Simulation summary

crystal  system  theory  remark  ΔE_removal at the most favorable site found, with any ligands drawn from the surface [eV]
partially I-substituted Si(111):H (one H per top Si atom, 2.6 H nm⁻² exchanged for I)  removal of one surface atom as SiI2(g), 1.15 nm² cell  RPBE//r2SCAN+rVV10  not checked against measurements; an upper bound  5.50